With r²SCAN, we obtain for a Ga atom (bonded to 4 O; 3.96 Å from the defect) at an O vacancy holding two H (charge 0; as two H on metals; the missing O was bonded to 2 Ga and 2 Zn; nearest metals Ga at 1.8 Å, Zn at 2.1 Å, Ga at 2.7 Å, Zn at 2.7 Å and Zn at 3.6 Å) in amorphous InGaZnO4 with a low mass density of 5.24 g cm⁻³ (remark: such values missed their lab check; a learned potential made the glass; includes a lasting rearrangement of the glass) a quadrupole coupling C_Q of ⁷¹Ga of 19.5 MHz and a field-gradient asymmetry η of 0.69.